Relaxed structures from a DFT study of Cr on Si's site at the 90° Shockley partial in Si (Fd-3m)

They can include metastable forms and reference structures, such as a clean host or a free molecule. Learned potentials proposed many of the starting structures, and made any amorphous part.

The defect in the dipole's cell (CrSi575, net moment 2 μB), relaxed in r2SCAN:
576
Lattice="18.8602 -18.9094 0.0129 21.0645 18.9094 -0.0214 0 0 15.3992" pbc="T T T"
Si 19.636 -16.149 0.034
Si 21.825 -15.347 0.029
Si 15.062 -12.996 0.027
Si 21.737 -12.99 0.018
Si 17.286 -12.204 0.026
Si 23.922 -12.16 0.012
Si 10.549 -9.865 0.025
Si 17.26 -9.837 0.017
Si 23.9 -9.818 0.004
Si 12.784 -9.051 0.005
Si 19.486 -9.052 0.012
Si 19.521 -6.691 0.008
Si 8.258 -5.884 0.016
Si 15.071 -5.894 0.006
Si 21.75 -5.901 0
Si 28.345 -5.922 -0.002
Si 34.783 -3.618 0.025
Si 8.183 -3.511 0.006
Si 15.17 -3.528 0.002
Si 3.674 -2.759 0.032
Si 17.445 -2.755 -0.001
Si 30.563 -2.685 0.047
Si 17.746 -0.406 0.006
Si 36.615 -0.438 0.043
Si 20.265 2.747 -0.003
Si 33.988 2.72 0.037
Si 7.338 2.79 0.006
Si 13.745 2.894 0.013
Si 29.347 3.419 0.038
Si 22.516 3.54 -0.005
Si 36.211 3.546 0.021
Si 15.954 3.606 0.001
Si 29.366 5.818 0.021
Si 16.014 5.941 0.004
Si 22.62 5.899 -0.002
Si 31.608 6.642 0.015
Si 18.225 6.71 -0.002
Si 24.865 6.674 0.001
Si 24.893 9.041 0.004
Si 18.245 9.056 0.005
Si 13.843 9.832 0.019
Si 20.453 9.848 0
Si 27.128 9.825 0.016
Si 13.809 12.166 0.046
Si 20.418 12.204 0.006
Si 27.102 12.201 0.008
Si 16.001 12.951 0.007
Si 22.627 12.992 0.004
Si 22.53 15.351 0.01
Si 18.087 16.123 0.021
Si 3.342 -0.4 0.097
Si 1.075 0.398 0.055
Si 7.627 0.428 0.08
Si 34.348 0.366 0.051
Si 13.349 0.612 0.26
Cr 31.702 -0.536 0.426
Si 11.135 0.616 1.256
Si 11.719 -3.424 1.809
Si 27.779 -0.456 1.834
Si 23.342 0.384 1.841
Si 10.578 2.868 1.76
Si 18.421 -12.986 1.947
Si 25.025 -12.956 1.923
Si 20.629 -12.196 1.941
Si 13.895 -9.857 1.937
Si 20.599 -9.84 1.933
Si 27.191 -9.811 1.898
Si 16.135 -9.058 1.944
Si 29.409 -9.08 1.914
Si 9.43 -9.041 1.949
Si 22.807 -9.041 1.93
Si 29.407 -6.755 1.913
Si 16.169 -6.682 1.942
Si 22.84 -6.69 1.923
Si 9.434 -6.637 1.936
Si 18.417 -5.904 1.934
Si 25.056 -5.909 1.911
Si 11.686 -5.823 1.873
Si 25.159 -3.558 1.907
Si 18.524 -3.541 1.933
Si 20.777 -2.751 1.918
Si 27.378 -2.791 1.92
Si 14.058 -2.7 1.907
Si 21.063 -0.4 1.899
Si 37.687 0.407 1.947
Si 23.632 2.735 1.904
Si 4.074 2.763 1.944
Si 16.968 2.756 1.929
Si 19.196 3.546 1.924
Si 25.929 3.479 1.897
Si 6.226 3.61 1.909
Si 12.712 3.731 1.917
Si 32.728 5.805 1.939
Si 19.297 5.901 1.923
Si 25.993 5.858 1.912
Si 12.734 6.038 1.925
Si 14.948 6.742 1.928
Si 21.522 6.695 1.922
Si 8.344 6.774 1.858
Si 28.268 9.023 1.939
Si 14.949 9.07 1.937
Si 21.554 9.055 1.927
Si 17.149 9.848 1.929
Si 23.779 9.843 1.926
Si 17.111 12.191 1.935
Si 23.753 12.209 1.931
Si 19.304 12.986 1.934
Si 25.976 13.007 1.932
Si 19.206 15.337 1.942
Si 21.391 16.143 1.933
Si 21.065 18.501 1.941
Si 16.316 -16.14 1.961
Si 18.52 -15.343 1.959
Si 13.9 -12.248 1.953
Si 31.581 -5.929 1.981
Si 31.532 -3.573 2.003
Si 4.83 -3.536 1.96
Si 33.746 -2.853 1.985
Si 7.053 -2.706 1.964
Si 14.53 -0.372 2.006
Si 4.473 0.415 2.015
Si 16.749 0.401 1.953
Si 30.436 2.552 1.979
Si 32.735 3.392 1.956
Si 28.255 6.621 1.955
Si 33.439 -0.537 2.08
Si 6.787 -0.34 2.115
Si 30.09 0.155 2.194
Si 11.231 -0.341 3.465
Si 26.593 0.345 3.699
Si 9.467 3.684 3.695
Si 26.091 -9.068 3.831
Si 26.097 -6.741 3.837
Si 12.792 -6.63 3.829
Si 28.312 -6.037 3.839
Si 21.753 -5.9 3.846
Si 28.34 -3.732 3.836
Si 21.862 -3.545 3.837
Si 24.092 -2.757 3.824
Si 10.657 -2.648 3.757
Si 24.352 -0.407 3.784
Si 20.277 2.747 3.843
Si 27.012 2.677 3.846
Si 13.685 2.783 3.823
Si 22.53 3.537 3.828
Si 15.902 3.554 3.85
Si 22.631 5.901 3.839
Si 9.45 6.01 3.76
Si 18.207 6.688 3.847
Si 24.878 6.678 3.833
Si 11.642 6.777 3.844
Si 18.235 9.038 3.849
Si 11.637 9.098 3.846
Si 24.91 9.056 3.843
Si 19.643 -16.144 3.885
Si 21.829 -15.342 3.88
Si 15.078 -12.99 3.873
Si 21.733 -12.991 3.867
Si 17.299 -12.2 3.872
Si 23.926 -12.193 3.858
Si 10.547 -9.871 3.87
Si 23.891 -9.85 3.851
Si 17.269 -9.838 3.864
Si 19.494 -9.053 3.858
Si 12.776 -9.03 3.853
Si 19.528 -6.694 3.853
Si 15.055 -5.868 3.864
Si 8.32 -5.803 3.87
Si 34.82 -3.623 3.909
Si 15.129 -3.491 3.867
Si 8.307 -3.388 3.861
Si 3.651 -2.765 3.876
Si 17.424 -2.742 3.859
Si 3.323 -0.405 3.884
Si 17.728 -0.393 3.911
Si 36.686 -0.408 3.893
Si 1.087 0.404 3.87
Si 13.431 0.425 3.898
Si 20.001 0.395 3.854
Si 34.452 0.416 3.91
Si 34.013 2.749 3.869
Si 7.293 2.894 3.861
Si 29.356 3.367 3.926
Si 36.231 3.559 3.863
Si 29.369 5.785 3.894
Si 15.991 5.906 3.851
Si 31.608 6.634 3.864
Si 13.848 9.842 3.857
Si 20.444 9.836 3.852
Si 27.15 9.857 3.853
Si 13.826 12.174 3.872
Si 20.411 12.192 3.857
Si 27.145 12.251 3.852
Si 16.021 12.95 3.875
Si 22.617 12.985 3.854
Si 22.515 15.342 3.857
Si 18.112 16.14 3.873
Si 30.472 -2.863 3.999
Si 7.696 0.603 4.132
Si 29.947 -0.607 4.488
Si 9.902 0.607 5.128
Si 27.729 -0.607 5.488
Si 10.443 2.851 5.627
Si 11.709 -3.433 5.742
Si 27.312 -2.888 5.739
Si 23.324 0.398 5.726
Si 25.888 3.516 5.747
Si 12.657 3.584 5.749
Si 8.355 6.748 5.711
Si 16.311 -16.144 5.818
Si 18.516 -15.348 5.813
Si 18.418 -12.99 5.802
Si 25.021 -12.945 5.796
Si 13.942 -12.2 5.797
Si 20.626 -12.202 5.795
Si 13.916 -9.825 5.778
Si 20.591 -9.847 5.787
Si 27.194 -9.829 5.752
Si 22.799 -9.056 5.776
Si 29.4 -9.064 5.784
Si 9.428 -9.048 5.793
Si 16.152 -9.043 5.786
Si 16.183 -6.677 5.779
Si 22.822 -6.709 5.773
Si 29.4 -6.742 5.786
Si 9.432 -6.646 5.791
Si 31.605 -6 5.827
Si 18.428 -5.902 5.776
Si 25.033 -5.939 5.761
Si 11.679 -5.83 5.767
Si 4.813 -3.551 5.791
Si 25.102 -3.602 5.757
Si 18.537 -3.544 5.771
Si 33.713 -2.798 5.809
Si 7.023 -2.708 5.779
Si 14.018 -2.694 5.816
Si 20.789 -2.75 5.763
Si 21.079 -0.401 5.765
Si 33.454 -0.432 5.817
Si 4.305 0.407 5.84
Si 16.593 0.407 5.836
Si 37.762 0.413 5.803
Si 16.956 2.749 5.775
Si 23.611 2.748 5.758
Si 4.075 2.772 5.794
Si 19.192 3.538 5.765
Si 32.861 3.519 5.813
Si 6.233 3.629 5.805
Si 12.702 5.93 5.754
Si 19.296 5.897 5.77
Si 25.977 5.884 5.763
Si 32.785 5.89 5.789
Si 28.235 6.648 5.786
Si 14.912 6.703 5.771
Si 21.524 6.686 5.765
Si 14.931 9.045 5.78
Si 21.554 9.046 5.773
Si 28.26 9.039 5.779
Si 17.143 9.813 5.778
Si 23.779 9.832 5.77
Si 17.121 12.153 5.784
Si 23.748 12.197 5.775
Si 19.306 12.981 5.785
Si 25.968 12.994 5.775
Si 19.219 15.338 5.793
Si 21.406 16.144 5.791
Si 21.14 18.511 5.801
Si 31.582 -3.679 5.87
Si 6.517 -0.374 5.893
Si 14.269 -0.334 5.943
Si 30.644 2.668 5.867
Si 31.254 0.363 6.152
Si 9.807 -0.373 7.315
Si 26.756 0.332 7.481
Si 10.405 -2.681 7.6
Si 24.444 -0.409 7.607
Si 27.022 2.691 7.642
Si 9.462 3.673 7.588
Si 9.44 5.996 7.637
Si 19.643 -16.147 7.741
Si 21.83 -15.346 7.733
Si 15.072 -12.991 7.729
Si 21.738 -12.989 7.72
Si 17.293 -12.199 7.727
Si 23.923 -12.161 7.713
Si 10.548 -9.861 7.723
Si 17.263 -9.834 7.717
Si 23.899 -9.819 7.704
Si 12.784 -9.049 7.704
Si 19.488 -9.05 7.711
Si 26.106 -9.039 7.677
Si 12.814 -6.664 7.679
Si 19.52 -6.689 7.707
Si 26.128 -6.7 7.686
Si 8.256 -5.883 7.715
Si 15.071 -5.894 7.705
Si 21.748 -5.901 7.698
Si 28.34 -5.934 7.705
Si 28.383 -3.589 7.704
Si 34.81 -3.637 7.707
Si 8.181 -3.509 7.706
Si 15.17 -3.527 7.701
Si 21.855 -3.542 7.693
Si 3.677 -2.759 7.736
Si 17.446 -2.754 7.696
Si 24.09 -2.753 7.677
Si 17.747 -0.405 7.701
Si 36.725 -0.412 7.724
Si 19.99 0.397 7.674
Si 34.516 0.372 7.714
Si 20.264 2.747 7.692
Si 34.017 2.71 7.742
Si 7.336 2.789 7.706
Si 13.744 2.894 7.711
Si 29.33 3.435 7.713
Si 22.515 3.54 7.685
Si 15.954 3.606 7.697
Si 36.225 3.554 7.73
Si 29.359 5.831 7.707
Si 16.014 5.943 7.697
Si 22.619 5.899 7.693
Si 31.606 6.648 7.708
Si 11.645 6.737 7.675
Si 18.227 6.706 7.698
Si 24.863 6.674 7.691
Si 24.892 9.042 7.699
Si 11.642 9.058 7.679
Si 18.247 9.052 7.705
Si 13.849 9.818 7.713
Si 20.455 9.844 7.701
Si 27.127 9.826 7.705
Si 13.828 12.148 7.739
Si 20.421 12.2 7.708
Si 27.1 12.203 7.702
Si 16.02 12.936 7.699
Si 22.63 12.99 7.706
Si 22.534 15.349 7.714
Si 18.105 16.132 7.714
Si 30.598 -2.864 7.828
Si 3.353 -0.4 7.813
Si 1.094 0.4 7.785
Si 7.621 0.426 7.782
Si 13.35 0.612 7.959
Si 31.137 -0.621 8.327
Si 11.136 0.615 8.954
Si 33.301 -0.615 9.445
Si 11.72 -3.422 9.508
Si 27.572 -0.427 9.521
Si 23.318 0.39 9.539
Si 10.578 2.866 9.459
Si 18.419 -12.989 9.65
Si 25.022 -12.962 9.624
Si 13.892 -12.254 9.649
Si 20.627 -12.199 9.643
Si 13.891 -9.86 9.637
Si 20.596 -9.842 9.634
Si 27.184 -9.824 9.598
Si 16.131 -9.061 9.643
Si 29.402 -9.103 9.614
Si 9.428 -9.037 9.647
Si 22.804 -9.043 9.63
Si 29.396 -6.785 9.614
Si 16.167 -6.684 9.641
Si 22.833 -6.693 9.623
Si 9.434 -6.634 9.635
Si 18.414 -5.906 9.633
Si 25.048 -5.911 9.61
Si 11.686 -5.821 9.573
Si 25.137 -3.559 9.606
Si 18.52 -3.542 9.632
Si 33.741 -2.904 9.646
Si 20.771 -2.751 9.616
Si 27.353 -2.788 9.627
Si 14.059 -2.699 9.606
Si 21.049 -0.4 9.598
Si 23.619 2.739 9.601
Si 4.073 2.759 9.648
Si 16.97 2.758 9.628
Si 32.722 3.385 9.645
Si 19.198 3.544 9.624
Si 25.909 3.492 9.589
Si 6.225 3.606 9.611
Si 12.713 3.728 9.617
Si 32.716 5.802 9.631
Si 19.298 5.9 9.625
Si 25.985 5.869 9.608
Si 12.735 6.035 9.623
Si 28.243 6.641 9.64
Si 14.951 6.734 9.626
Si 21.524 6.693 9.621
Si 8.34 6.764 9.559
Si 28.263 9.036 9.631
Si 14.954 9.06 9.635
Si 21.555 9.053 9.628
Si 17.152 9.842 9.63
Si 23.78 9.841 9.626
Si 17.116 12.185 9.636
Si 23.753 12.206 9.633
Si 19.306 12.986 9.635
Si 25.977 13.003 9.633
Si 19.205 15.337 9.639
Si 21.391 16.141 9.638
Si 16.317 -16.148 9.669
Si 18.519 -15.347 9.664
Si 31.592 -6.031 9.699
Si 4.83 -3.539 9.663
Si 7.054 -2.708 9.666
Si 14.535 -0.371 9.705
Si 4.473 0.412 9.731
Si 16.755 0.403 9.652
Si 37.68 0.398 9.683
Si 30.368 2.654 9.7
Si 21.061 18.498 9.671
Si 31.574 -3.712 9.753
Si 6.787 -0.342 9.822
Si 29.759 0.35 9.909
Si 11.235 -0.341 11.164
Si 26.507 0.375 11.432
Si 9.468 3.68 11.395
Si 26.086 -9.074 11.53
Si 26.088 -6.747 11.535
Si 12.792 -6.629 11.528
Si 28.302 -6.048 11.533
Si 21.744 -5.906 11.547
Si 28.326 -3.742 11.532
Si 21.848 -3.55 11.538
Si 24.073 -2.759 11.527
Si 10.659 -2.648 11.457
Si 24.293 -0.404 11.501
Si 34.169 0.323 11.497
Si 20.277 2.747 11.546
Si 26.973 2.705 11.55
Si 13.687 2.783 11.523
Si 22.529 3.536 11.534
Si 22.63 5.9 11.542
Si 9.449 6.004 11.46
Si 18.208 6.688 11.549
Si 24.878 6.679 11.538
Si 11.642 6.769 11.545
Si 11.636 9.087 11.547
Si 24.91 9.055 11.546
Si 19.64 -16.149 11.589
Si 21.827 -15.345 11.582
Si 15.054 -13.017 11.571
Si 21.729 -12.995 11.568
Si 17.28 -12.218 11.571
Si 23.922 -12.197 11.558
Si 10.545 -9.867 11.568
Si 17.258 -9.851 11.563
Si 23.887 -9.854 11.551
Si 19.484 -9.063 11.558
Si 12.774 -9.029 11.552
Si 19.52 -6.702 11.553
Si 15.055 -5.868 11.564
Si 8.321 -5.804 11.57
Si 34.806 -3.622 11.596
Si 15.13 -3.491 11.567
Si 8.309 -3.389 11.562
Si 3.648 -2.769 11.58
Si 17.425 -2.741 11.56
Si 3.314 -0.41 11.599
Si 17.73 -0.391 11.614
Si 36.511 -0.428 11.556
Si 1.071 0.399 11.594
Si 13.434 0.426 11.598
Si 20.005 0.395 11.563
Si 33.962 2.698 11.556
Si 7.295 2.891 11.562
Si 29.295 3.455 11.629
Si 36.193 3.523 11.557
Si 15.904 3.554 11.551
Si 29.343 5.842 11.593
Si 15.993 5.906 11.553
Si 31.601 6.638 11.56
Si 18.234 9.04 11.554
Si 13.855 9.806 11.566
Si 20.443 9.836 11.554
Si 27.149 9.857 11.555
Si 13.837 12.125 11.592
Si 20.408 12.192 11.56
Si 27.145 12.249 11.553
Si 16.013 12.947 11.569
Si 22.615 12.982 11.557
Si 22.511 15.34 11.561
Si 18.094 16.142 11.564
Si 30.471 -2.903 11.678
Si 7.703 0.601 11.833
Si 29.869 -0.649 12.049
Si 9.908 0.606 12.828
Si 27.695 -0.625 13.164
Si 10.446 2.851 13.328
Si 11.71 -3.433 13.442
Si 27.296 -2.904 13.436
Si 8.354 6.744 13.41
Si 16.283 -16.159 13.51
Si 18.496 -15.362 13.509
Si 18.405 -13.002 13.5
Si 25.02 -12.947 13.496
Si 13.929 -12.211 13.494
Si 20.616 -12.211 13.493
Si 20.584 -9.855 13.486
Si 13.91 -9.832 13.476
Si 27.19 -9.833 13.451
Si 22.793 -9.062 13.475
Si 29.395 -9.073 13.481
Si 9.428 -9.048 13.496
Si 16.147 -9.05 13.485
Si 29.389 -6.754 13.481
Si 16.18 -6.681 13.478
Si 22.816 -6.716 13.472
Si 9.433 -6.646 13.492
Si 31.592 -6.018 13.516
Si 18.426 -5.905 13.477
Si 25.026 -5.945 13.46
Si 11.68 -5.831 13.467
Si 4.815 -3.554 13.492
Si 25.086 -3.61 13.454
Si 18.535 -3.546 13.473
Si 20.787 -2.751 13.469
Si 33.679 -2.834 13.504
Si 7.024 -2.71 13.479
Si 14.019 -2.694 13.516
Si 33.278 -0.496 13.546
Si 21.078 -0.402 13.481
Si 4.314 0.406 13.539
Si 16.594 0.407 13.539
Si 23.323 0.398 13.463
Si 37.621 0.385 13.481
Si 16.957 2.75 13.478
Si 23.607 2.749 13.469
Si 30.581 2.713 13.524
Si 4.076 2.771 13.493
Si 19.193 3.538 13.469
Si 25.881 3.52 13.471
Si 32.829 3.502 13.498
Si 6.233 3.628 13.505
Si 12.659 3.584 13.451
Si 12.702 5.929 13.457
Si 19.296 5.897 13.472
Si 25.975 5.887 13.473
Si 32.769 5.879 13.487
Si 14.915 6.697 13.479
Si 21.524 6.686 13.468
Si 28.23 6.659 13.507
Si 14.932 9.037 13.494
Si 21.554 9.046 13.475
Si 28.258 9.046 13.488
Si 17.139 9.821 13.48
Si 23.78 9.83 13.473
Si 17.108 12.165 13.489
Si 23.748 12.196 13.476
Si 19.296 12.986 13.485
Si 25.97 12.99 13.477
Si 19.201 15.343 13.489
Si 21.391 16.145 13.49
Si 21.056 18.503 13.495
Si 31.543 -3.702 13.581
Si 6.523 -0.375 13.593
Si 14.269 -0.333 13.644
Si 30.982 0.386 13.741
Si 9.811 -0.374 15.014
Si 26.838 0.308 15.221
Si 10.407 -2.681 15.3
Si 24.494 -0.415 15.324
Si 27.042 2.676 15.349
Si 9.463 3.676 15.287
Si 9.44 5.998 15.338
Si 26.108 -9.035 15.375
Si 12.814 -6.665 15.378
Si 26.133 -6.694 15.383
Si 28.408 -3.577 15.387
Si 21.861 -3.542 15.396
Si 24.099 -2.754 15.383
Si 19.987 0.397 15.384
Si 11.644 6.741 15.376
Si 11.64 9.063 15.381
